Computed values

| Crystal | Symmetry | System | Theory | Remark | Result |
|---|---|---|---|---|---|
| gray tin (Sn) | - | Cu(Sn), 1 in 32 | HSE06 hybrid DFT | doubtful | substitution energy E_sub 1.80 eV |
| Y4Ni3PdAs4 | Pmm2, #25 | - | r2SCAN meta-GGA | - | ΔHf -1.21 eV per atom |
| Po3Bi2 | R-3m, #166 | sheet, 3 layers | HSEsol | - | electron affinity 4.71 eV |
| Mn2SiGe3 | Amm2 | - | MS0 | not the ground state | DOS within ~0.4 eV of EF 0.210 states/eV per atom; spin polarization ratio near the Fermi energy 77.63 %; highest spin moment of any atom 1.115 μB |
| Ti2VSi3 | Amm2, #38 | (010)-oriented surface, 3.7 Å film | HISS | - | DOS within ~0.2 eV of EF 0.578 states/eV per atom |
| LaCuAl3 | Fmm2, #42 | - | r2SCAN meta-GGA | - | B0 86 GPa |
| Y2MnPt3Al4 | C222, #21 | Tl(Al) (site 2 of 3), 1 in 12 | HSE12s | - | DOS within ~0.4 eV of EF 0.483 states/eV per atom; spin polarization ratio near the Fermi energy -2.61 %; net spin magnetization integrated over the cell 11.84 μB; highest spin moment of any atom 4.357 μB |
| PbSnSeTe | Pmm2, #25 | Sb(Te) (next to 4 Pb and 2 Sn), 1 in 8 | HSE06 hybrid DFT | - | calculated gap between the highest occupied and lowest unoccupied levels 0.000 eV |
| Hf3NbAl2C2 | P3m1, #156 | Zn(Al) (next to 6 Al, 3 Hf and 3 Nb), 1 in 8 | MS-B86bl | - | DOS within ~0.4 eV of EF 0.366 states/eV per atom |
| TiSnPt2Se8 | P-1 | Sb substituting for Se (site 4 of 4), 1 in 16 | DFT-LDA | - | DOS within ~0.4 eV of EF 0.318 states/eV per atom |
| CdSnS2 | P4/mmm, #123 | neutral S(Sn), 32-atom cell, from the pure elements | r2SCAN+rVV10 | - | defect formation energy 2.02 eV |
| MgRh2NiN | P4/mmm, #123 | Ga(Ni), 1 in 6 | vdW-DF-C09 | - | DOS within ~0.4 eV of EF 0.561 states/eV per atom |